DFT results

formula  symmetry  system  theory  result
RhTa₃S₆  P6₃22, no. 182  (0001) face  r2SCAN+rVV10  surface energy 0.9 J/m²
ordered CdSe₀.₂S₀.₈  Cmc2₁, no. 36  -  r2SCAN+rVV10  volume 26 Å³ per atom
spinel cobalt manganite  -  -  HSE  calculated least direct gap 2.36 eV
BaPbI₄  C2/m, no. 12  -  HSE  calculated band gap 3.4 eV
NbSn₂  P6₂22, no. 180  (10-12) face  r²SCAN  surface energy 1.2 J/m²
ErNi₄Ge  Cmmm, no. 65  -  r²SCAN  volume 14 Å³ per atom
MgTi3  Pm-3m  (111) surface  r²SCAN  surface energy 1.6 J/m²
gamma′-Ni₃Ga  -  -  r²SCAN  volume 11 Å³ per atom
CdAl4As3PSe  R3m  -  HSE  calculated least direct gap 2.43 eV
ScZrSn  P6₃/mmc, no. 194  (10-10) face  r²SCAN  work function 3.6 eV
TiRhSi  Pnma, no. 62  (101) face  r²SCAN  surface energy 2.2 J/m²
Cd15TcO8Te8  C2  -  r²SCAN  density 6.50 g/cm³; energy above competing phases 195 meV/atom; cohesive energy 2.69 eV/atom; states at Fermi level 0.08 per eV per atom